[PBE with ACBN0's U's] yttrium oxybromide (space group P4/nmm): mean U of the most electronegative anion's p shell by ACBN0 = 4.0 eV